Calculated properties

| Compound | Symmetry | System | Functional | Isomer shift against CaSnO3 or SnO2 (Sn) [mm/s] | Quadrupole splitting (Sn) [mm/s] | Field gradient Vzz (Sn) [×10²¹ V/m²] | Field gradient's asymmetry (Sn) |
|---|---|---|---|---|---|---|---|
| Na10EuSn12 | I-43m | 119Sn Mössbauer spectrum | r²SCAN | 2.27 | 0.86 | -9.76 | 0.65 |